Simulation summary

Ru(acac)2(CO)₂* → Ru(acac)(CO)₂* + acac* on Ru(10-15) with 5.9 O nm⁻² preadsorbed, 1.69 nm² cell, acac: acetylacetonate
functional: r²SCAN+rVV10//rev-vdW-DF2
remark: the same calculation in rev-vdW-DF2 missed its lab check on clean surfaces' barriers; the layer rearranges into a higher form than its reference, and a lower one may exist; the search may have missed a lower arrangement of the layer; DFT didn't follow the whole path
activation barrier from the adsorbed reactant: 1.37 eV
energy of the transition state relative to the gas-phase reactant: -1.23 eV

the reaction CH2CHCH2* → CH2CHCH* + H* on Al-terminated NiAl(100)
functional: RPBE//rev-vdW-DF2
activation barrier from the adsorbed reactant: 1.29 eV

the reaction CCCC(C)O* → CCCCC* + O* on Al/Cu-terminated θ-CuAl2(101)
functional: r²SCAN+rVV10//rev-vdW-DF2
remark: the same calculation in rev-vdW-DF2 missed its lab check; the surface itself rearranges
activation barrier from the adsorbed reactant: 0.89 eV

H abstraction from CH₃CH₂OH* to give CH₃CH₂O* and H* on Mo(110) bearing 1.7 PhEt per nm², 1.75 nm² cell, PhEt: ethylbenzene
functional: rev-vdW-DF2
remark: this method missed its lab check on clean surfaces' barriers; the search may have missed a lower arrangement of the layer
activation barrier from the adsorbed reactant: 0.15 eV
reverse activation barrier from the separately adsorbed products: 1.76 eV

reaction Ir(C2H4)2(Cp)* → Ir(cyclo[CCHCHCHCH])(C2H4)2* + H* on Ir(111) precovered with 5.6 CO per nm², 1.61 nm² cell
functional: RPBE//rev-vdW-DF2
remark: the reactant is unbound in this method, so this means little
activation barrier from the adsorbed reactant: 0.66 eV

the reaction Ti(CH3)2Cp2* → Ti(cyclo[CCHCHCHCH])(CH3)2(Cp)* + H* on Si-terminated C54-TiSi2(111) precovered with 13.2 H per nm², 1.82 nm² cell
functional: rev-vdW-DF2
remark: this method missed its lab check on clean surfaces' barriers; the surface itself rearranges; the layer rearranges into a lower form than its reference; the layer has a lower arrangement that the search missed; counts from the reactant's rearranged layer; the top may be too high, as its layer is in a higher form than the reactant's; the search may have missed a lower arrangement of the layer; may include a further rebuilding of the surface
activation barrier from the adsorbed reactant: 1.65 eV

bond-breaking step that turns adsorbed CH₃NHCH₂ into adsorbed CH₃NHCH plus hydrogen adatom on Co/Si-terminated CoSi₂(110)
functional: r²SCAN+rVV10//rev-vdW-DF2
remark: the same calculation in rev-vdW-DF2 missed its lab check; the barrier may be too low, as DFT didn't follow the whole path
activation barrier from the adsorbed reactant: 1.12 eV

the reaction AlH(CH3)2I* → Al(CH3)2I* + H* on Al/Cu-terminated η2-CuAl(001) (axes b < c < a)
functional: optB88-vdW//rev-vdW-DF2
remark: the same calculation in rev-vdW-DF2 missed its lab check; the barrier may be too low, as DFT didn't follow the whole path
activation barrier from the adsorbed reactant: 0.98 eV

the reaction Al(Me-amd)Cl* → Al(Me-amd)* + Cl* on Al/Ru-terminated RuAl(110), Me-amd: N,N'-dimethylacetamidinate
functional: rev-vdW-DF2
remark: this method missed its lab check
activation barrier from the adsorbed reactant: 0.16 eV

elementary step CH₃C(C)NH* + * → CH₃CNH* + C* on Pt(111)
functional: r²SCAN+rVV10//rev-vdW-DF2
remark: the same calculation in rev-vdW-DF2 missed its lab check
activation barrier from the adsorbed reactant: 0.91 eV

cyclo[CH(SiCl)CHCHCHCH]* ⟶ cyclo[CH(Si)CHCHCHCH]* + Cl* on Mo₅Si₃(110) with Si termination
functional: rev-vdW-DF2
remark: this method missed its lab check
activation barrier from the adsorbed reactant: 0.83 eV

reaction Ni(CH2CHCH2)(Cp)* → Ni(CH2CHCH2)* + (Cp)* on Si-terminated NiSi2(111) precovered with 7.8 Cl per nm², 1.15 nm² cell
functional: optB88-vdW//rev-vdW-DF2
remark: the same calculation in rev-vdW-DF2 missed its lab check on clean surfaces' barriers; the surface itself rearranges; the layer rearranges into a higher form than its reference, and a lower one may exist; DFT didn't follow the whole path
activation barrier from the adsorbed reactant: 2.63 eV
energy of the transition state relative to the gas-phase reactant: 1.79 eV

bond-breaking step that turns adsorbed HfHCl₂ into adsorbed HfCl₂ plus hydrogen adatom on Hf/N-terminated HfN(100)
functional: r²SCAN+rVV10//rev-vdW-DF2
remark: the same calculation in rev-vdW-DF2 missed its lab check
activation barrier from the adsorbed reactant: 0.77 eV